1. B-ditantalum pentoxide, Re_Ta, dopant-favourable growth limit, (Δμ_Re, Δμ_Ta) = (-0.71, -5.53) eV with respect to the elements: r²SCAN with HSE06 band edges (remark: not checked against measurements) formation energy with the Fermi level at midgap 0.21 eV
2. Hf0.5Zr0.5O2:Y (Pca2₁, 6.25% cation-site substitution, 1.56% of O sites vacant for charge balance), (001) film, in-plane biaxial strain 0%, a single quasi-random Hf15Zr15Y2O63 configuration: r²SCAN+rVV10 cell volume divided by the number of cation sites 33.86 Å³, average anion off-centring along the polar direction, relative to the fluorite sites 0.272 Å, mean of the two in-plane normal stresses (positive in tension) 0.0 GPa
3. 4H-SiC(000-1), otherwise H-terminated, reaction C2H4(g) → C2H4* (addition to dangling bonds; one C atom bonds to the bare site) at a bare C atom, H bonded to a neighbouring C, A = 0.98 nm² per cell: r²SCAN+rVV10 ΔZPE‡ (transition state minus adsorbed state) 0.00 eV, zero-point energy correction to the transition-state energy relative to the separated reactants 0.02 eV, zero-point correction to E_ads before reaction 0.03 eV, zero-point correction to ΔE_rxn, from the separated reactants to the product 0.05 eV
4. gaseous NiCl2(SMe2), name: dichloro(dimethyl sulfide)nickel: ωB97M-V//ωB97X-D3(BJ) (remark: not checked against measurements; spin-contaminated) ionization energy without geometry relaxation 9.56 eV
5. clean surface of amorphous HfO2, etch step PF3(g) → F (on 1 Hf) + PF2 (on 1 O) (PF3 breaking its P-F bond), 1.19 nm^2 surface supercell: r²SCAN+rVV10 (remark: not checked against measurements; a lower path may exist; one patch of a glass that a learned potential made) activation energy from the adsorbed state 0.11 eV, E_TS − E_separated reactants -0.76 eV, reverse reaction barrier 1.40 eV
6. GaN (gallium mononitride) (No. 186), wurtzite-type, sheared along [0001] on (10-10) with the remaining stresses relaxed to zero: r2SCAN ΔV/V_0 at shear strain γ = 1.4% 0.0 %, ΔV/V_0 at shear strain γ = 3.5% 0.0 %, ΔV/V_0 at shear strain γ = 7% -0.1 %, ΔV/V_0 at shear strain γ = 10.5% -0.2 %, ΔV/V_0 at shear strain γ = 14% -0.4 %, ΔV/V_0 at shear strain γ = 17.5% -0.6 %
7. nitrided SiO2 on Si0.75Ge0.25(110) strained to Si, model's 2 Si atoms bonded to two Si, one Ge and one N in the Si0.75Ge0.25 in a stack: PBEsol on HSE06 geometries (remark: atoms' shifts narrowly missed their lab check; one small model of the interface; the frozen core made Si's shifts 12% too large in test molecules) mean initial-state Si 2p core-level shift (CLS), referenced to the average BE inside the Si0.75Ge0.25 0.38 eV, lowest initial-state contribution to the silicon 2p chemical shift from the mean peak position inside the Si0.75Ge0.25 0.01 eV, maximum initial-state Si 2p binding energy shift relative to the average line inside the Si0.75Ge0.25 0.74 eV
8. gas-phase ion-pair formation e⁻ + n-C3F7OCF=CF2 → CF3CF2CFOCFCF2⁺ + F⁻ + e⁻, parent molecule: perfluoro(propyl vinyl ether): ωB97M-V//ωB97X-D3(BJ) (remark: not checked against measurements) thermodynamic threshold energy at 0 K 9.90 eV
9. pristine Ru(0001), C atom (bonded to 2 C, and to 3 Ru of the surface; one of 2 alike) of intact adsorbed 3-hexyne, 0.99 nm⁻² coverage: r²SCAN on r²SCAN+rVV10 geometries net Bader charge of the carbon atom in the ground state -0.35 e, final-state partial charge on C from Bader analysis, including the charge of the core hole -1.12 e, core-hole-induced increase in the adsorbate's Bader electron count (overestimates CT) 1.00, spread of the C 1s initial-state shifts across like atoms (highest minus lowest) 0.09 eV
10. amorphous SiO2 surface bearing 4.1 OH per square nanometer, etch step (*O)3SiF + H2S(g) → (*O)2SiF(SH) + *OH (H2S breaking the Si-O back bond), 1.45 nm² slab cell, reaction at the Si with starting bonds of 1.58 Å to F and 1.60, 1.61 and 1.63 Å to O, of which the 1.63 Å one is cleaved: transition-state theory on RPBE//r²SCAN+rVV10 (remark: r2SCAN+rVV10 missed its lab check on barriers; one patch of a glass that a learned potential made; one site of one small amorphous model; the reference surface relaxed to a lower form; the surface is metastable, as it has a lower form) log10 of the reaction rate per free site in s⁻¹ from the gas phase at 1 Torr and 25 °C -29.9, log10 of the reaction rate per free site in s⁻¹ from the gas phase at 1 Torr and 250 °C -16.3, log10 of the reaction rate per free site in s⁻¹ from the gas phase at 1 Torr and 600 °C -8.9
11. Al2O3 on Al0.25Ga0.75N(0001), N atom (bonded to 2 Al at 1.88 to 1.90 Å and 2 Ga at 1.95 to 1.98 Å; 1.0 Å into the Al0.25Ga0.75N from the interface at the N face (000-1) of Al0.25Ga0.75N) in a stack: PBEsol ΔSCF on HSE06 geometries (remark: atoms' shifts narrowly missed their lab check; one small model of the interface; the glass has partly ordered) ΔE_B(N 1s) referenced to the average line position inside the Al0.25Ga0.75N -0.11 eV, initial-state shift ΔE_B of the N 1s level relative to its mean in the interior of the Al0.25Ga0.75N -0.34 eV, final-state contribution to the N 1s core-level shift relative to the mean line inside the Al0.25Ga0.75N 0.23 eV
12. δ-Ni2Si(100) slab in which one Ni atom 0.7 Å below the Ni-terminated surface is replaced by Sb, axis convention b < a < c, Sb relaxes away from the substitutional site: rev-vdW-DF2 (remark: this method missed its lab check on pure metals; the clean slab may be magnetic) reaction energy for substituting Sb for Ni, consuming SbH3(g) and releasing 3/2 H2(g) and ferromagnetic Ni(s) -1.52 eV